We ran DFT (r2SCAN) on BaBi(CO3)2 in C2/c and found that its volume is 15.0 A^3/atom.